Simulation summary

- B2NP (Pmn21): GFN1-xTB (tight binding) polycrystalline P-wave velocity 12.37 km/s, isotropic aggregate VS 7.737 km/s, elastic Debye temperature θD 1228 K